Task: estimate the rSCAN result for the (010) surface of W2GeSi3 (Amm2) (4.6 Å film).
Answer: calculated band gap 0.00 eV

Task: estimate the HSE06@PBE result for CaCdF$_4$ (R$\bar{3}$m).
Answer: calculated band gap 6.52 eV

Q: What does HSE06 give for ordered Al$_{0.5}$Ga$_{0.5}$As (P3m1)?
A: The calculated band gap is 1.58 eV.

Q: What does revTPSS give for a two-dimensional crystal of ordered W$_{0.5}$Mo$_{0.5}$Te$_2$ (Cm) (3 ML)?
A: The calculated band gap is 0.86 eV.